DFT results

Calculations on an In atom (neighbours O at 2.10, 2.15, 2.26 and 2.49 Å; H at 2.44 Å; nearest metal Zn at 2.72 Å; 2.27 Å from the defect) with the most spin in its sphere at an O vacancy holding one H (charge 0; as H on metal; the missing O was bonded to 1 In, 1 Ga and 1 Zn; nearest metals Ga at 1.7 Å, Zn at 2.2 Å, In at 2.3 Å, Ga at 2.8 Å and Ga at 3.3 Å) in low-density amorphous structure of InGaZnO₄ at 5.53 grams per cubic centimetre with LAK on r2SCAN geometries (remark: not checked against measurements; a learned potential made the glass; it may ionize in a larger cell; the isotropic part lacks core polarization; this form is never the stable one in HSE06) yield an isotropic hyperfine constant A_iso of ¹¹⁵In of 7401 MHz, a ¹¹⁵In hyperfine coupling tensor principal component (smallest in magnitude) of 7336 MHz, an intermediate-magnitude principal value of the ¹¹⁵In hyperfine tensor of 7338 MHz and a largest-magnitude principal value of the ¹¹⁵In hyperfine tensor of 7529 MHz.